A Be dopant on a Ta site in B-tantalum pentoxide was studied in r2SCAN with HSE06 band edges (remark: the host's gap is unsure; the carriers probably lie mostly on the host's atoms), where its transition level above valence band (+2/+1) equals 1.33 eV and its transition level above valence band (+1/0) equals 1.59 eV.

The reaction O-Zr(C5H5)(OH)2* + H2O → O-Zr(OH)3* + CpH (co-reactant's ligand exchange; following O-H* + ZrCp(NMe2)3 → O-Zr(C5H5)(NMe2)2* + HNMe2 and then O-Zr(C5H5)(NMe2)2* + H2O → O-Zr(C5H5)(NMe2)(OH)* + HNMe2 and then O-Zr(C5H5)(NMe2)(OH)* + H2O → O-Zr(C5H5)(OH)2* + HNMe2; the grafted Zr is bonded to one O of the surface) on low-cristobalite SiO2(101) carrying 4.9 single (Q³) SiOH groups per 100 Å² (1.63 nm² cell) was studied in r2SCAN+rVV10, where its H-C distance at the transition state (a bond that the reaction forms) equals 1.33 Å, its Zr-O distance at the transition state (a bond that the reaction forms) equals 2.07 Å, its O-H distance at the transition state (a bond that the reaction breaks) equals 1.32 Å, its Zr-C distance at the transition state (a bond that the reaction breaks, shortest of 5) equals 2.90 Å, its Zr-C distance at the transition state (a bond that the reaction breaks, longest of 5) equals 4.01 Å and its lower bound on the transition state's imaginary frequency equals 914 cm-1.

Within rev-vdW-DF2, CH3 adsorbed on the Al-terminated Al3Ta(110) surface pre-covered by 7.2 Br nm⁻² (1.4 nm² cell) (remark: the surface itself rearranges; the layer rearranges into a lower form than its reference; may include a further rebuilding of the surface) is found to have a net Bader charge on the adsorbate of -0.68 e, a work function change on adsorption of 0.04 eV and a highest harmonic wavenumber of the adsorbate of 3047 cm-1.

Within r2SCAN ΔSCF, a Zn dopant on a Cu site next to a Na dopant on a Cu site in cuprite (cuprous oxide) (charge +1, atom: Zn with 2 O at 1.83 to 1.86 Å, part of the defect) (remark: such values missed their lab check, which had only other elements) is found to have an initial-state part of the Zn 2p shift (relative to Zn on Cu's site at charge +1) of -0.28 eV.

An O atom (bonded to 3 Ga; 2.55 Å from the defect) at an O vacancy holding one H (charge -1; as H on metal; the missing O was bonded to 3 Ga; nearest metals Ga at 1.4 Å, Ga at 1.7 Å, Ga at 2.1 Å, Ga at 3.1 Å and Ga at 3.5 Å) in amorphous Ga2O3 (a-Ga2O3) was studied in r²SCAN (remark: not checked against measurements; a learned potential made the glass; metals trap two of the electrons; without the cell's charged background, about 0.2 eV higher per unit of positive charge; with the core hole its sign may differ), where its initial-state O 1s binding-energy shift (relative to its element's mean in the defect-free film) equals -0.17 eV and its initial-state O 1s binding-energy shift (relative to the same atom without the defect) equals -0.22 eV.

An O atom (bonded to 4 In; 2.80 Å from the defect) at interstitial H (charge -1; as a hydroxyl; nearest metals Ga at 2.5 Å, In at 2.6 Å, In at 2.7 Å, Ga at 2.8 Å and In at 3.5 Å) in amorphous In-Ga-O with In:Ga = 2:1 was studied in r²SCAN (remark: such values missed their lab check; a learned potential made the glass; it may ionize in a larger cell; metals trap two of the electrons, and in HSE06 such forms are almost never as stable as charge +1), where its quadrupole coupling C_Q of ¹⁷O equals 3.48 MHz and its field-gradient asymmetry η equals 0.53.

S_O near the a-HfO2/monolayer MoS2 interface (1.2 Å into the amorphous HfO2 from interface 1, at a site bonded to 3 Hf) was studied in HSE06+D3(BJ) (remark: one site in one model; includes a wider rearrangement of the stack; not converged with the cell's size; this method missed its lab check), where its transition level above valence band of amorphous HfO2 (+4/0) equals 1.99 eV and its transition level below conduction band of amorphous HfO2 (+4/0) equals 3.56 eV.

Within HSE06 ΔSCF on r2SCAN geometries, a Zn atom (neighbours O at 1.97, 2.07, 2.08 and 2.22 Å; H at 1.65 Å; nearest metal Zn at 2.97 Å; 1.65 Å from the defect) at interstitial H (charge -1; as H on metal; nearest metals Zn at 1.7 Å, Zn at 1.8 Å, Ga at 3.0 Å, Ga at 3.1 Å and Ga at 3.1 Å) in amorphous Ga-Zn-O with Ga:Zn = 1:1 (remark: not checked against measurements; a learned potential made the glass; usually not the lowest form at this charge; without the cell's charged background, about 0.2 eV higher per unit of positive charge) is found to have a core-level Zn 2p binding-energy shift (relative to its element's mean in the defect-free film) of -0.63 eV.

Within PW6B95-D3(BJ)//ωB97X-D3(BJ), the reactant complex (RC) for the ligand-exchange reaction NiCl2 + SiH(CH3)3 → NiHCl + SiCl(CH3)3 in the gas phase (triplet) (remark: not checked against measurements) is found to have an enthalpy at 298 K relative to the separated reactants of -60.5 kJ/mol.

A Ga atom (bonded to 4 O; 3.80 Å from the defect) at an O vacancy with one H 2.4 Å away (charge -1; as H on metal; the missing O was bonded to 2 Ga and 1 Zn; the metals nearest to the vacant site are Ga at 1.5 Å, Zn at 1.7 Å, Ga at 2.1 Å, Ga at 2.6 Å and Ga at 2.9 Å) in amorphous Ga-Zn-O with Ga:Zn = 5:1 was studied in r²SCAN (remark: not checked against measurements; a learned potential made the glass; metals trap two of the electrons; without the cell's charged background, about 0.2 eV higher per unit of positive charge; with the core hole its sign may differ), where its initial-state Ga 1s binding-energy shift (relative to its element's mean in the defect-free film) equals -0.10 eV and its initial-state Ga 1s binding-energy shift (relative to the same atom without the defect) equals -0.16 eV.

A H interstitial defect next to an Y dopant on an Al site in α-alumina (space group R-3c) (charge -1, atom: Al with 1 H at 1.59 Å and 6 O at 1.91 to 2.10 Å, 1.6 Å from the defect) was studied in HSE06 ΔSCF on r2SCAN geometries (remark: such values missed their lab check, which had only other elements), where its core-level Al 2p binding-energy shift (relative to the perfect crystal) equals -0.50 eV.

Within HSE06-D3(BJ) on r2SCAN+rVV10 geometries, one O2 molecule on free-standing monolayer 1H-MoS2 with one Mo vacancy (remark: r2SCAN+rVV10 missed its lab check on the few such cases measured; the molecule can also react with the sheet) is found to have an adsorption energy (in its physisorption well, negative if bound) of -0.112 eV.

A La dopant on a B site in zinc-blende boron nitride (charge +2) was studied in r²SCAN, where its displacement of La from the lattice site equals 0.32 Å.

Within harmonic transition-state theory on RPBE//rev-vdW-DF2, the reaction Rh(C2H4)2(acac)* → Rh(C2H4)(acac)* + C2H4* on Rh(111) precovered with 15.9 Zn per nm² (1.57 nm² cell, acac: acetylacetonate) (remark: may be too fast, as any rise to the separated fragments isn't counted; the reactant is unbound in this method, so this means little) is found to have a log10 of the forward rate constant in s⁻¹ (200 °C) of 1.1, a log10 of the forward rate constant in s⁻¹ (300 °C) of 3.4 and a log10 of the forward rate constant in s⁻¹ (400 °C) of 5.0.

Within r2SCAN+rVV10, a C atom (in C12H29N3Ta; bonded to 2 H, N and C; one of 4 alike) of the adsorbed product of the step O-H* + Ta(NtBu)(NEt2)3 → O-Ta(NtBu)(NEt2)2* + HNEt2 on am-InGaZnO4 with a surface OH concentration of 6.9 per nm² (coverage 0.86 per nm²) (remark: one small patch, and a learned potential made the glass; the surface is metastable, as it has a lower form; the product may have lower forms) is found to have a bond length C-H of 1.09 Å, a bond length C-N of 1.49 Å, a bond length C-C of 1.52 Å and a height above the adsorbate-free surface's top heavy atom of 1.5 Å.

A Br dopant on a P site in c-boron phosphide was studied in DD-RSH-CAM (remark: unreliable, as a larger cell changes the relaxation energy greatly), where its relaxation energy (electron capture at charge +2) equals 0.15 eV and its mean phonon energy (electron capture at charge +2) equals 70 meV.

Within r2SCAN+rVV10, a surface Si atom (bonded to 3 N, and to C of the adsorbate; 0.3 Å below the adsorbate-free surface's top heavy atom) beside intact adsorbed hexafluoroacetylacetone (enol) on adsorbate-free β-Si3N4(0001) (coverage 0.67 per nm²) (remark: the surface is metastable, as it has a lower form; at best metastable, as a reacted form is lower) is found to have a shortest bond length Si-N of 1.70 Å, a longest bond length Si-N of 1.76 Å and a bond length Si-C (to the adsorbate) of 1.89 Å.

Within RPBE//rev-vdW-DF2, the reaction 2 Zr(N(CH3)2)4(g) + 3 Al(CH3)3(g) → Zr2Al3(s) + 8 CH3NCH2(g) + 4 H2(g) + 9 CH3(g) (remark: this method missed its lab check, putting depositions too far uphill) is found to have an electronic reaction energy of 23.75 eV, a reaction free energy with each gas at 1 bar (200 °C) of 11.40 eV, a reaction free energy with each gas at 1 bar (300 °C) of 9.25 eV and a reaction free energy with each gas at 1 bar (400 °C) of 7.11 eV.

A vacant N site next to a Sc dopant on an Al site in wurtzite aluminum nitride (charge 0, spin 1/2, about Cs symmetry, nucleus: Al with 4 N at 1.87 to 1.90 Å, 5.35 Å from the atom with the most spin, mean of 2 alike) was studied in HSE (remark: the isotropic part lacks core polarization), where its isotropic ²⁷Al hyperfine coupling a equals 22.8 MHz and its axial ²⁷Al hyperfine coupling b (A∥ = a + 2b) equals 1.60 MHz.

Within HISS, carbon substituting for oxygen near the interface of amorphous Al2O3 on amorphous InGaZn4O7 (6.6 Å into the amorphous InGaZn4O7 from interface 1) (remark: one site in one model; the glass itself may hold the carrier; includes a wider rearrangement of the stack; an unsure charge correction; the same calculation in HSE06 missed its lab check) is found to have a transition level above valence band of amorphous InGaZn4O7 (+4/+2) of 2.69 eV.

A H interstitial defect next to a Ta dopant on a Zr site in monoclinic zirconia (charge -1, C1 symmetry, local vibrational mode: the 3rd highest of 3) was studied in r²SCAN, where its isotope shift of the harmonic wavenumber (¹⁸O in place of ¹⁶O at a nearby O) equals -4.6 cm-1.

Within RPBE//rev-vdW-DF2, HI adsorbed on the Ru(0001) surface precovered with 5.9 × 10^14 C2H5/cm² (1.02 nm² cell) (remark: the same calculation in rev-vdW-DF2 missed its lab check on clean surfaces) is found to have an adsorption energy (negative if bound) of 0.09 eV.

One H2 molecule in non-crystalline MgAl2O4 (at one cell's bottleneck, in a ring of 3 Al, 1 Mg and 4 O atoms, centred 1.68 Å from the nearest atom of the undisturbed glass, closest contact H to Al 1.89 Å) was studied in PBE0-D3(BJ) on r2SCAN+rVV10 geometries (remark: not checked against measurements; a learned potential made the glass), where its barrier to permeation (highest point of the easiest path through the glass, relative to the free gas) equals 1.82 eV and its barrier to diffusion (highest point of the easiest path through the glass, relative to the lowest site) equals 1.60 eV.

Within LDA, monoclinic (P21/c) Hf0.5Zr0.5O2 with K on 6.25% of the cation sites and compensating vacancies on 4.69% of the O sites (stress-free, one quasi-random Hf15Zr15K2O61 cell) (remark: not checked against measurements) is found to have a shortest edge of the pseudocubic cell of 5.065 Å, a middle edge of the pseudocubic cell of 5.176 Å and a longest edge of the pseudocubic cell of 5.254 Å.